a-SiO2 with a free-OH surface coverage of 1.4 groups/nm², etch step (*O)3Si(OH) + HF(g) + H2O(g) → (*O)2SiF(OH) + *OH + H2O(g) (HF breaking the Si-O back bond, with H2O as the proton's relay), at the Si atom initially coordinated to four O atoms at 1.62, 1.63, 1.65 and 1.66 Å, breaking the 1.66 Å bond, 1.45 nm² supercell | rev-vdW-DF2//r2SCAN+rVV10 (remark: not checked against measurements; a lower adsorbed state, with the proton already passed, may exist; one patch of a glass that a learned potential made; one site of one small amorphous model; the surface is metastable, as it has a lower form) | co-adsorption energy of both molecules before reaction (negative if bound) -1.17 eV
β-Si3N4(0001) with 6.0 NH2 and 6.0 NH per nm², etch step (*N)2(*NH)ZrF + HF(g) + H2O(g) → (*N)2ZrF2···*NH2 + H2O(g) (HF adding across the Zr-N back bond (to *NH), with H2O as the proton's relay; Zr in place of the reacting Si atom; the site also has a dative bond to *NH), 1.50 nm² cell | r2SCAN+rVV10 (remark: not checked against measurements) | co-adsorption energy of both molecules before reaction (negative if bound) -1.41 eV | reaction energy (from the separated reactants to the separated products) -1.77 eV | reaction energy (from the separated reactants to the adsorbed products, before desorption) -2.18 eV | desorption energy of the gaseous product 0.41 eV